## Cs2RbIn2AlSe6 (space group I4/mcm)
r²SCAN+rVV10 results
D_calc: 4.84 g/cm3
ΔE vs. competing phases: 38 meV atom⁻¹
cohesive energy: 3.49 eV atom⁻¹